Computed values

GaN, N vacancy (V_{N}), charge 0, spin 1/2, about Cs symmetry, nucleus: Ga with 4 N at 1.94 to 1.96 Å, 6.05 Å from the atom with the most spin, mean of 2 alike / HSE06 hybrid DFT (remark: the isotropic part lacks core polarization) / isotropic ⁶⁹Ga hyperfine coupling a 28.1 MHz / axial ⁶⁹Ga hyperfine coupling b (A∥ = a + 2b) 2.18 MHz